Calculated properties

Formula & Symmetry & Case & Functional & Remark & Surface energy [J/m²] & measured \\
\hline
stishovite (SiO2) & - & (001) facet, slab thickness = 12.1 Å & r2SCAN & - & 2.94 & SiO2 (amorphous): mean surface energy = 0.26 J/m² (296 K, total surface energy, anhydrous, heat of solution) \\
ordered Cd0.5Zn0.5S(11-20) surface & P3m1 & slab thickness = 7.9 Å & SevenNet-0+D3(BJ) (machine-learned potential) & - & 0.55 & - \\
FeCoSi4(11-20) surface & R-3m & slab thickness = 7.6 Å & SevenNet-l3i5 (machine-learned potential) & - & 1.71 & - \\
TaGe2 & P6222 & (0001) surface, 13.6 Å film & CHGNet 0.3.0 (machine-learned potential) & - & 0.75 & - \\
layered LiCoO2 & R-3m & (11-20) surface, 7.1 Å film & CHGNet 0.3.0+D3(BJ) (machine-learned potential) & - & 1.28 & - \\
Ni2SbTe2(11-20) surface & P63/mmc & slab thickness = 5.8 Å & PBEsol & doubtful: it includes the strain energy of another functional's geometry & 1.03 & - \\
PtPdGeSi(100) surface & Pmn21 & slab thickness = 7.2 Å & LDA & - & 1.64 & - \\
Cd(001) surface & I4/mmm & slab thickness = 4.3 Å & PBEsol & - & 0.83 & Cd (phase not stated): mean surface energy = 0.67 J/m² (573 K) \\